Simulation summary

When the reactant complex for gas-phase oxidative addition of PH3 to Ru(CO)4 to give RuH(PH2)(CO)4 (in the singlet electronic state) is calculated with r2SCAN-D4//ωB97X-D3(BJ) (remark: not checked against measurements), the H_rel (298 K, separated reactants as zero) is -127.4 kJ mol⁻¹.
When an O atom (neighbours Ga at 1.88 Å (which has 4 O), In at 2.09 Å (5 O), In at 2.13 Å (5 O); 2.59 Å from the defect) at an O vacancy (charge +2; the missing O was bonded to 4 In; nearest metals In at 2.1 Å, In at 2.2 Å, In at 2.4 Å, In at 2.7 Å and In at 3.2 Å) in indium gallium oxide (amorphous, 2 In per 1 Ga) is calculated with r²SCAN (remark: such values missed their lab check; a learned potential made the glass), the ¹⁷O QCC (C_Q) is 5.02 MHz and the quadrupolar asymmetry parameter ηQ is 0.21.